wurtzite AlN with Zn on 8.33% of the cation sites and Hf on 8.33% of the cation sites ((0001) film at -1% biaxial strain, one quasi-random Al40Zn4Hf4N48 cell, uniform polarization reversal through the layered hexagonal structure) was studied in DFT (LDA) (remark: not checked against measurements), where its polarization reversal barrier equals 404.9 meV per formula unit, its energy offset of the reversed-polarization state from the starting state, without dopant migration equals 2.7 meV per formula unit and its ½ΔP on switching, c-axis component equals 132.2 μC/cm².